DFT results

Within r2SCAN ΔSCF on r2SCAN+rVV10 geometries, a surface Zn atom (bonded to 5 O; 2.5 Å below the adsorbate-free surface's top heavy atom) beside reacted AlMe3 (split into C2H6Al (on O) and CH3 (on Ga)) on am-InGaZnO4 with a surface OH concentration of 6.9 per nm² (adsorbate coverage of 0.86 per nm²) (remark: its lab check passed, but had no case like this; one small patch, and a learned potential made the glass; the surface is metastable, as it has a lower form; its calibration, in a metal, may not carry over; other products may be lower) is found to have a Zn 2p3/2 binding energy (referenced to the vacuum level of the adsorbate-free surface, calibrated to one measured line) of 1025.92 eV.